First-principles data

bare (-111)-oriented monoclinic HfO<sub>2</sub> surface, one impact of a neutral 25 eV Kr atom, normal incidence, impact line 0.80 Å from an O atom 1.2 Å below the top and 1.59 Å from a Hf atom 1.2 Å below the top, slab at 0 K
functional: r2SCAN molecular dynamics
remark: not checked against measurements; one trajectory, not a mean
substrate broken-bond count (final state): 0.00